r²SCAN on r²SCAN+rVV10 geometries gives an unsupported (100) thin film of brookite-phase TiO2 with 2 cation layers (indexed on a 9.2 × 5.4 × 5.1 Å cell, bare) (remark: not checked against measurements; the film left that phase as it relaxed, and what it became depends on the search; these methods wrongly put other TiO2 phases below rutile) an energy relative to the bulk rutile (P42/mnm) phase of 672.0 meV per cation.